DFT results

Formula, Space group, System, experiment, Theory, Result
Cu3GdSr2O7, "Pmmm, no. 47", -, -, r²SCAN+U, ρ 6.41 g/cm³; energy above the convex hull of competing phases 34 meV atom⁻¹; DOS at E_F 0.18 per eV per atom
AlCuTeS, "Cc, no. 9", -, -, r2SCAN meta-GGA, ρ 4.63 g/cm³; energy above the convex hull of competing phases 45 meV atom⁻¹; cohesive energy 3.83 eV per atom
tetragonal BaO2, -, -, density 5.43 g/cm³ (tetragonal), r2SCAN meta-GGA, ρ 5.64 g/cm³; energy above the convex hull of competing phases -191 meV atom⁻¹; cohesive energy 4.64 eV per atom
Hf2VTe2, I4/mmm, no spin, -, r²SCAN+rVV10, ρ 9.55 g/cm³; cohesive energy 5.24 eV per atom; DOS at E_F 0.565 per eV per atom